When BiCrGeO5 (Pnnm) is calculated with r2SCAN+U+rVV10, the theoretical density is 7.26 g/cm3 and the energy relative to competing phases is 118 meV per atom.

When cobalt titanium sulfide (Co3TiS5) (P-3m1) (spin-restricted) is calculated with r2SCAN+rVV10, the theoretical density is 4.76 g/cm3, the E_coh is 4.73 eV/atom and the DOS at EF is 0.476 per eV per atom.

When hexagonal β-CuSCN is calculated with DFT (r2SCAN), the theoretical density is 2.98 g/cm3, the energy relative to competing phases is 286 meV per atom and the E_coh is 4.68 eV/atom. In experiments on CuSCN (phase not stated), the density is 2.85 g/cm³ (288 to 298 K).

We ran DFT (r2SCAN) on V5Si3 (P63/mcm) and found that its theoretical density is 5.36 g/cm3, its energy relative to competing phases is 45 meV per atom, its E_coh is 5.25 eV/atom and its DOS at EF is 0.56 per eV per atom. Experimentally, it has a density of 5.27 g/cm³ (hexagonal, Mn5Si3 type, phase marked (C) in the table).

When PtSO4 (Im-3m) is calculated with DFT (r2SCAN), the theoretical density is 3.94 g/cm3, the energy relative to competing phases is 121 meV per atom and the E_coh is 4.20 eV/atom.

We ran DFT (r2SCAN) on YMo4N5 (Pbcm) and found that its theoretical density is 7.28 g/cm3, its E_coh is 5.75 eV/atom and its DOS at EF is 0.348 per eV per atom.

When mercury manganese fluoride (Hg2MnF6) (P21/c) is calculated with r2SCAN+U+rVV10, the theoretical density is 7.80 g/cm3 and the energy relative to competing phases is 22 meV per atom.

We ran DFT (r2SCAN) on magnesium cadmium zinc oxide (MgCdZnO3) (Pna21) and found that its theoretical density is 5.28 g/cm3, its energy relative to competing phases is 67 meV per atom and its E_coh is 4.02 eV/atom.

We ran DFT (r2SCAN) on the W-Au-Bi compound W5AuBi (P4mm) and found that its theoretical density is 16.90 g/cm3, its energy relative to competing phases is 52 meV per atom, its E_coh is 6.46 eV/atom and its DOS at EF is 0.42 per eV per atom.

When CuMgGe3N5 (P21) is calculated with DFT (r2SCAN), the theoretical density is 5.48 g/cm3, the energy relative to competing phases is 68 meV per atom and the E_coh is 4.42 eV/atom.

When titanium manganese hydride (TiMnH) (P4/nmm) is calculated with DFT (r2SCAN), the theoretical density is 5.17 g/cm3, the E_coh is 3.72 eV/atom and the DOS at EF is 0.494 per eV per atom.

We ran r2SCAN+rVV10 on Li2CdSiTe4 (I-4) and found that its theoretical density is 4.53 g/cm3 and its E_coh is 3.03 eV/atom.

We ran r2SCAN+rVV10 on mercury beryllium sulfide (Hg3BeS4) (P42/mcm) and found that its theoretical density is 5.61 g/cm3, its energy relative to competing phases is 280 meV per atom and its E_coh is 2.51 eV/atom.

When lanthanum gallium molybdenum oxide (LaGaMoO6) (Pna21) is calculated with DFT (r2SCAN), the theoretical density is 6.05 g/cm3 and the E_coh is 5.89 eV/atom.

We ran revTPSS on the Mn-Pd compound MnPd3 (P63/mmc) and found that its theoretical density is 10.75 g/cm3 and its DOS at EF is 1.06 per eV per atom.

When hafnium technetium antimonide (HfTcSb) (I4/mmm) is calculated with DFT (r2SCAN), the theoretical density is 10.86 g/cm3, the E_coh is 5.53 eV/atom and the DOS at EF is 0.508 per eV per atom.

When MnFe6(PO4)8 (P1) is calculated with r2SCAN+U, the theoretical density is 3.51 g/cm3.

When tungsten rhodium arsenide (WRh3As5) (Pm) is calculated with r2SCAN+rVV10, the theoretical density is 9.56 g/cm3, the energy relative to competing phases is 101 meV per atom, the E_coh is 4.98 eV/atom and the DOS at EF is 0.35 per eV per atom.

When Ti4Nb2Mn6Sn (R-3m) is calculated with DFT (r2SCAN), the theoretical density is 6.71 g/cm3, the E_coh is 4.28 eV/atom and the DOS at EF is 0.76 per eV per atom.

When Bi2CrS4 (P21/m) is calculated with r2SCAN+rVV10, the theoretical density is 6.28 g/cm3, the energy relative to competing phases is 58 meV per atom, the E_coh is 3.62 eV/atom and the DOS at EF is 0.05 per eV per atom.

We ran DFT (r2SCAN) on ZrMnAu2 (F-43m) and found that its theoretical density is 12.72 g/cm3, its energy relative to competing phases is 205 meV per atom, its E_coh is 4.27 eV/atom and its DOS at EF is 0.12 per eV per atom.

When niobium cobalt carbide (NbCoC) (P4/mmm) is calculated with DFT (r2SCAN), the theoretical density is 7.60 g/cm3, the E_coh is 6.47 eV/atom and the DOS at EF is 0.528 per eV per atom.

When rubidium cobalt ruthenium oxide (RbCo3Ru4O12) (Im-3) is calculated with DFT (r2SCAN), the theoretical density is 6.90 g/cm3, the energy relative to competing phases is 90 meV per atom, the E_coh is 4.91 eV/atom and the DOS at EF is 0.18 per eV per atom.

When cadmium scandium oxide (Cd2Sc2O5) (Cmcm) is calculated with DFT (r2SCAN), the theoretical density is 5.99 g/cm3, the energy relative to competing phases is 64 meV per atom and the E_coh is 5.35 eV/atom.